Simulation summary

formula; symmetry; case; method; remark; maximum zone-center phonon frequency (no LO-TO splitting) [cm^-1]
monoclinic K2S2O5; P2_1/m; -2.25% biaxial strain in the (001) plane; PBEsol; without LO-TO splitting; 1161
trigonal MgAs2O6; P-31m; -; r2SCAN; without LO-TO splitting; 757
tetragonal Zr2N; I4_1/amd; +4.5% biaxial strain in the (001) plane, other dimensions held; r2SCAN; without LO-TO splitting; 496
α-Bi2O3; -; at 5 GPa; PBEsol; without LO-TO splitting; 532
orthorhombic Mo3Rh; Immm; -; PBEsol; without LO-TO splitting; 243
palmierite-type Ba3Nb2O8; R-3m; -3% biaxial strain in the (10-10) plane, other dimensions held; PBEsol; without LO-TO splitting; 886
tetragonal TaTiMo3; I4mm; -; PBEsol; without LO-TO splitting; 279
rhombohedral LuBiO3; R-3; at 8 GPa; r2SCAN; without LO-TO splitting; 598
orthorhombic WMoRu3Ag3; Amm2; -; PET-OMAD-S (machine-learned potential); without LO-TO splitting; 232
trigonal TaWSSe3; P3m1; -; rVV10; without LO-TO splitting; 354
PtNi2Ga3; P4/mmm; -; PET-OMat-S (machine-learned potential); without LO-TO splitting; 199
Cu3Au-type TiIr3; -; +1% biaxial strain in the (001) plane; HSE06; without LO-TO splitting; 203
tetragonal ordered AlP0.8Sb0.2; I-4m2; -; PET-OMAD-S (machine-learned potential); without LO-TO splitting; 444
tetragonal ZnHfN2; I-42d; +0.8% biaxial strain in the (001) plane; PBEsol; without LO-TO splitting; 735
Cd3Sn3Se2Te4; C2/m; on the lattice of Pb3Sn3Se2Te4; PET-MAD-S 1.6 (machine-learned potential); without LO-TO splitting; 150
orthorhombic TaMoNiPt; Pmmm; -; PET-OMat-S (machine-learned potential); without LO-TO splitting; 213